DFT results

We ran r²SCAN+rVV10 on an isolated Cu adatom on Cu(111) biaxially compressed by 3% and found that its shortest distance to an Cu atom at the most stable adsorption site is 2.35 Å, its height h at the preferred adsorption site, above the top atom of the clean surface is 1.83 Å, its q_Bader at the most stable adsorption site is 0.09 e, its adatom spin moment magnitude (Hirshfeld) at the preferred adsorption site is 0.00 Bohr magnetons and its energy of the hcp hollow relative to the fcc hollow is 0.013 eV.